Q: What does HSE06 on r2SCAN+rVV10 geometries give for In/Nb-codoped Hf0.5Zr0.5O2 in the antipolar Pbca phase, 12.5 cation% In and 12.5 cation% Nb (stress-free, one quasi-random Hf12Zr12In4Nb4O64 cell) (remark: not checked against measurements)?
A: The calculated E_gap (counting any defect levels) is 4.54 eV.

Q: What does r²SCAN give for B-doped layered hexagonal GaN (4.17% of cation sites, layers held flat) (clamped to the wurtzite phase's (0001) plane at -3% biaxial strain, one quasi-random Ga46B2N48 cell) (remark: the same calculation in HSE06 missed its lab check)?
A: The calculated E_gap (counting any defect levels) is 2.10 eV.

Task: estimate the HSE06 result for wurtzite-type Al0.75Sc0.25N with lutetium substituted on 12.5% of the cation sites (stress-free, one quasi-random Al30Sc12Lu6N48 cell) (remark: this method missed its lab check).
Answer: calculated E_gap (counting any defect levels) 4.54 eV

Task: estimate the HSE06 on r2SCAN+rVV10 geometries result for antipolar orthorhombic (Pbca) HfO2 with Zr on 50% of the cation sites, with the dopants filling adjacent cation planes in turn, normal to the polar phase's c axis (stress-free, Hf16Zr16O64 cell).
Answer: calculated E_gap (counting any defect levels) 5.59 eV

Q: What does HSE06 on r2SCAN+rVV10 geometries give for the polar Pca2₁ phase of ZrO2 with 3.12 cat.% In and 3.12 cat.% Ta (stress-free, one quasi-random Zr30InTaO64 cell, lowest unconstrained path found for polarization reversal in 32 formula units)?
A: The calculated E_gap (at the transition state) is 5.52 eV.

Task: estimate the HSE06 on r2SCAN+rVV10 geometries result for HfO2 in the antipolar Pbca phase with Sn substituting on 3.12% of cation sites and uncompensated V_O on 3.12% of O sites (stress-free, one quasi-random Hf31SnO62 cell) (remark: not checked against measurements).
Answer: calculated E_gap (counting any defect levels) 2.45 eV

Task: estimate the LDA result for Mg/Hf co-doped rocksalt AlN with 16.7% Mg and 16.7% Hf on the cation sites (stress-free, one quasi-random Al32Mg8Hf8N48 cell) (remark: the same calculation in HSE06 missed its lab check).
Answer: calculated E_gap (counting any defect levels) 1.70 eV

Q: What does HSE06 give for polar orthorhombic (Pca21) Hf0.25Zr0.75O2 (stress-free, one quasi-random Zr24Hf8O64 cell)?
A: The calculated E_gap is 5.65 eV.

Q: What does HSE06 on r2SCAN+rVV10 geometries give for perovskite SrTiO3 with 1 Ba for Sr in 4 formula units ((111) film at 0% biaxial strain, space group Pm) (remark: not checked against measurements; for one orientation of the dopants)?
A: The calculated E_gap is 3.51 eV.

Task: estimate the DD-PBE0 on r2SCAN+rVV10 geometries result for rutile TiO2 with 1 Si for Ti in 8 formula units ((001) film at -2% biaxial strain, space group C2/m) (remark: not checked against measurements).
Answer: calculated E_gap 3.11 eV

Task: estimate the HSE06 on r2SCAN+rVV10 geometries result for the nonpolar orthorhombic Pbcn polymorph of Hf0.5Zr0.5O2 in which V occupies 6.25% of the metal positions and N occupies 3.12% of the anion positions (stress-free, one quasi-random Hf15Zr15V2O62N2 cell) (remark: not checked against measurements).
Answer: calculated E_gap (counting any defect levels) 3.98 eV

Task: estimate the HSE06 on r2SCAN+rVV10 geometries result for the polar Pca2₁ phase of Hf0.5Zr0.5O2 with 18.8 cat.% Sb and compensating vacancies on 4.69% of O sites (stress-free, one quasi-random Hf13Zr13Sb6O61 cell, lowest unconstrained path found for polarization reversal in 32 formula units).
Answer: calculated E_gap (at the transition state) 3.48 eV

Task: estimate the HSE06 on r2SCAN+rVV10 geometries result for polar orthorhombic (Pca21) HfO2 with Sr on 3.12% of the cation sites and compensating vacancies on 1.56% of the O sites ((111) film at +1% biaxial strain, one quasi-random Hf31SrO63 cell, uniform polarization reversal through the tetragonal structure) (remark: the tetragonal structure is distorted).
Answer: calculated E_gap (at the transition state) 5.80 eV

Q: What does HSE06 on r2SCAN+rVV10 geometries give for the polar Pca2₁ phase of Hf0.5Zr0.5O2 with 3.12 cat.% Ca and compensating vacancies on 1.56% of O sites ((111) film at +3% biaxial strain, one quasi-random Zr16Hf15CaO63 cell, uniform polarization reversal with oxygen crossing the cation planes, through Pbcm)?
A: The calculated E_gap (at the transition state) is 4.99 eV.

Q: What does r2SCAN+rVV10 give for lutetium-doped tetragonal Hf0.5Zr0.5O2 (space group P42/nmc) with Lu on 6.25% of its cation sites and compensating vacancies on 1.56% of its O sites (clamped to the polar phase's (111) plane at -2% biaxial strain, in its own lowest orientation, one quasi-random Hf15Zr15Lu2O63 cell) (remark: not checked against measurements; the tetragonal cell is distorted, and is tetragonal only on average)?
A: The calculated E_gap (counting any defect levels) is 4.55 eV.

Q: What does HSE06 on r2SCAN+rVV10 geometries give for polar orthorhombic (Pca21) HfO2 with Ca on 3.12% of the cation sites and compensating vacancies on 1.56% of the O sites ((001) film at +2% biaxial strain, one quasi-random Hf31CaO63 cell, lowest unconstrained path found for polarization reversal in 32 formula units)?
A: The calculated E_gap (at the transition state) is 5.38 eV.

Q: What does HSE06 give for strontium-doped tetragonal ZrO2 (space group P42/nmc) with Sr on 6.25% of its cation sites and compensating vacancies on 3.12% of its O sites (stress-free, one quasi-random Zr30Sr2O62 cell) (remark: not checked against measurements)?
A: The calculated E_gap (counting any defect levels) is 5.71 eV.

Q: What does HSE06 on r2SCAN+rVV10 geometries give for monoclinic (P21/c) HfO2 with Te on 6.25% of the cation sites (stress-free, one quasi-random Hf30Te2O64 cell) (remark: not checked against measurements)?
A: The calculated E_gap (counting any defect levels) is 4.70 eV.

Task: estimate the HSE06 on r2SCAN+rVV10 geometries result for antipolar orthorhombic (Pbca) HfO2 with B on 6.25% of the cation sites and compensating vacancies on 1.56% of the O sites (stress-free, one quasi-random Hf30B2O63 cell) (remark: not checked against measurements).
Answer: calculated E_gap (counting any defect levels) 5.48 eV

Q: What does HSE06 on r2SCAN+rVV10 geometries give for the polar Pca2₁ phase of ZrO2 with 3.12 cat.% Sr and compensating vacancies on 1.56% of O sites (stress-free, one quasi-random Zr31SrO63 cell) (remark: not checked against measurements)?
A: The calculated E_gap (counting any defect levels) is 5.07 eV.

Q: What does HSE06 on r2SCAN+rVV10 geometries give for antipolar orthorhombic (Pbca) ZrO2 with Ce on 12.5% of the cation sites, with the dopants filling adjacent cation planes in turn, normal to the polar phase's c axis (stress-free, Zr28Ce4O64 cell) (remark: not checked against measurements)?
A: The calculated E_gap (counting any defect levels) is 3.98 eV.

Q: What does HSE06 on r2SCAN+rVV10 geometries give for ML GeS (structure type: SnS) (at +4% strain along the zigzag axis with the other axis held, relaxed from a polar start) (remark: not checked against measurements)?
A: The calculated E_gap is 2.56 eV.

Task: estimate the DD-PBE0 on r2SCAN+rVV10 geometries result for TiO2:Y (rutile, 2 Y_Ti + 1 V_O in 24 f.u.) (lowest arrangement found, stress-free, space group P1) (remark: not checked against measurements; the rutile cell can't hold a distortion that may lower it).
Answer: calculated E_gap 3.49 eV

Task: estimate the RPBE//rev-vdW-DF2 result for beta-PdCl2 (remark: has imaginary modes; on a k-mesh that can miss the band edges).
Answer: calculated E_gap 1.17 eV